Computed values

[DFT-r2SCAN] (011̄8) rhombohedral N₄NaTi₃ surface in R3̄m: work function = 3.0 eV
[r2SCAN+rVV10] triclinic CoCuIn₂Se₅ in P1: formation energy from the elements = -0.5 eV per atom
[DFT-r2SCAN] Fe3Ni2Cu3 in P4mm: modulus of rigidity (G) = 68 GPa, tensile modulus = 181 GPa
[r2SCAN+rVV10] RhTiS3 in P21/c: maximum local moment m_max = 0.33 μ_B, magnetic polarization J = 0.00 T, abs(P(EF)) = 0.00 %, energy gain of the FM state over the most stable alternative spin configuration = -7 meV per magnetic atom
[r2SCAN+U] RuVO4 in I41md: net spin moment = 0.2 μB/atom
[DFT-r2SCAN] orthorhombic BY in Cmcm: average volume per atom = 18 Å³ per atom
[r2SCAN+rVV10] monoclinic Au₂CoMo₂Te₅ in P2₁/m: formation energy from the elements = 0.0 eV per atom
[r2SCAN+U] MnFe2IrO6 in Ibca: density = 7.04 g/cc, energy relative to the most stable decomposition products = 139 meV/atom
[DFT-r2SCAN] (111) orthorhombic InNi₅Sc₁₂ surface in Immm, spin-restricted: surface energy per unit area = 1.4 J m⁻²
[r2SCAN+U] monoclinic O₉SnV₃ in Cc (remark: not an altermagnet): degree of spin polarisation of a current flowing in the best direction = 0.00 %, maximal altermagnetic spin-splitting energy = 0.00 eV, mean altermagnetic band splitting = 0.000 eV
[DFT-r2SCAN] tetragonal HfNbSi₂ in I4/mmm: density = 8.01 g/cc, energy relative to the most stable decomposition products = 268 meV/atom, E_coh = 6.06 eV per atom, density of states at the Fermi level = 0.36 per eV per atom
[DFT-r2SCAN] orthorhombic B₃Co₃Mn₂Mo in Pmma: density = 7.85 g/cc, energy relative to the most stable decomposition products = 48 meV/atom, E_coh = 5.31 eV per atom, density of states at the Fermi level = 0.36 per eV per atom
[AFQMC on the volume (with the RPA's size correction and r2SCAN's curve)] rhombohedral GaMgN₃Zn₂ in R3m: bulk modulus K calculated with AFQMC = 153 GPa, equilibrium volume V0 from auxiliary-field QMC = 11.86 Å³ per atom
[DFT-PBEsol] tetragonal Al₄CuMnTi₂ in P4/mmm: maximum local moment m_max = 2.41 μ_B, magnetic polarization J = 0.00 T, abs(P(EF)) = 0.00 %, energy gain of the FM state over the most stable alternative spin configuration = -31 meV per magnetic atom
[DFT-r2SCAN] tetragonal As₄Sn in I4₁/a: calculated bandgap = 0.0 eV
[DFT-HSE06] orthorhombic AlMnO₅Zr in Cmc2₁: formation energy from the elements = -2.9 eV per atom